* regular Ge-Ge bond with added 2 F near the interface of nitrided GeO2 on Ge(001), z = 1.1 Å into Ge, with z = 0 at interface 2: HISS (remark: one site in one model; one charge is only metastable; includes a wider rearrangement of the stack; the same calculation in HSE06 missed its lab check) transition level above valence band of Ge (+2/0) -0.28 eV, transition level above valence band of Ge (+1/0) -1.18 eV, transition level above valence band of Ge (0/-2) 1.35 eV